Computed values

LDA run on AsCsNa2Se4 [I-42m] finished: formation energy = -0.71 eV per atom
PET-OMat-S (machine-learned potential) run on NiPtTi2 [P2_1/m] finished: formation energy = -0.67 eV per atom
r2SCAN+rVV10 run on Ni2PbGa2 [P63/mmc] finished: formation energy = -0.12 eV per atom
SevenNet-l3i5 (machine-learned potential) run on ordered AlP0.25Sb0.75 [R3m] finished: formation energy = -0.24 eV per atom